Computed values

MgSc5Ni4 (P4/mmm), (110) face, d_slab = 8.9 Å by DFT-r2SCAN → density of states within about 0.2 eV of the Fermi level 0.704 states/eV per atom
Mg6Si2N (Fm-3m), (111) face, d_slab = 19.5 Å by BEEF-vdW → surface energy 0.81 J/m²
IrGe2 (Fm-3m), Ga substitutional on Ge, 1 out of 16 by DFT-HSE06 → density of states within about 0.4 eV of the Fermi level 0.374 states/eV per atom
La2PdCu (Amm2), (010) face, d_slab = 3.9 Å by DFT-PBEsol → work function 2.61 eV
Mo2Si (P-31m) by TPSS → density of states within about 0.4 eV of the Fermi level 0.482 states/eV per atom
LuBiO4 (P2/c), (001) face, d_slab = 10.8 Å by DFT-PBEsol → theoretical smallest direct gap 0.963 eV
Sb2Se2Te (R-3m), Al substitutional on Sb, 1 out of 26 by DFT-PBEsol (remark: doubtful: it includes the strain energy of another functional's geometry) → substitution energy -0.83 eV
TiNiAg (I4mm), (110) face, d_slab = 6.7 Å by DFT-r2SCAN → mean distance to the nearest neighbour 2.496 Å, distance between the film's outermost nuclei 4.522 Å, shortest distance between two atoms 2.343 Å
Fe3CoPtNi3 (Fmmm), Cu substitutional on Ni (site 1 of 3), 16.7% Cu-doped by DFT-PBEsol → density of states within about 0.4 eV of the Fermi level 0.923 states/eV per atom, spin polarisation near the Fermi level -40.71 %, largest spin moment on one atom 2.775 μB
In4As3Sb (I-42m), Sn substitutional on As (site 2 of 2), 1 out of 12 by DFT-r2SCAN → theoretical gap between filled and empty levels 0.000 eV
Sr2Rh4Sn3Sb (C222) by DFT-PBEsol → density of states within about 0.4 eV of the Fermi level 0.560 states/eV per atom
CsRb2Ag3Bi2 (R-3m), neutral H interstitial, 32-atom cell, from the pure elements by DFT-PBEsol → defect formation energy 0.73 eV
tungsten monoboride (WB) (C2/c), In substitutional on W, 1 out of 14 by r2SCAN+rVV10+SOC (remark: doubtful: it includes the strain energy of another functional's geometry) → substitution energy 3.94 eV
Rh5Zn, thin (101)-oriented layer, roughly 10 Å in thickness, corresponding to a {331} face of the cubic parent by DFT-r2SCAN → density of states within about 0.2 eV of the Fermi level 1.307 states/eV per atom
Hg2As3Br (C2/c), Al substitutional on Hg, 1 out of 12 by r2SCAN+D3(BJ) (remark: doubtful: it includes the strain energy of another functional's geometry) → substitution energy -0.15 eV
BeCd2SeTe2 (Imm2) by PET-OMat-S (machine-learned potential) → energy of formation -0.44 eV per atom
Cd5HgO6 (C2/m), (010) face, d_slab = 5.0 Å by DFT-r2SCAN → mean distance to the nearest neighbour 2.289 Å, distance between the film's outermost nuclei 3.173 Å, shortest distance between two atoms 2.277 Å
potassium chromium disulfide (KCrS2) (P-3m1), (10-10) face, d_slab = 6.2 Å by HSE12 → largest spin moment on one atom 3.127 μB
Y2Pt3CuGa4 (P-4m2), neutral Y self-interstitial, supercell size: 30 atoms, reference: pure elements by DFT-HSE06 (remark: doubtful: it includes the strain energy of another functional's geometry) → defect formation energy 1.54 eV
Heusler NbCo2Al (Fm-3m), neutral antisite Al on the Nb sublattice, supercell size: 32 atoms by mBEEF → density of states within about 0.4 eV of the Fermi level 0.293 states/eV per atom, spin polarisation near the Fermi level 79.62 %, net spin moment of the cell 14 μB, largest spin moment on one atom 1.153 μB
Ru4Rh5 (I4/mmm) by DFT-PBEsol → energy of formation 0.01 eV per atom
Rb4TiVF10 (C2/m) by CHGNet 0.3.0 (machine-learned potential) → volume 19.5 Å³ per atom
Mg2Zn6S7Se (P3m1), In substituting for Zn (site 3 of 6), 1 in 18 by optPBE-vdW (remark: doubtful: the moment doesn't fit the electron count, so bands are partly filled on this k-mesh) → net spin moment of the cell 0.875 μB, largest spin moment on one atom 0.207 μB
Zr6CoIn2 (P-62m) by PET-OMat-S (machine-learned potential) → bulk modulus 92 GPa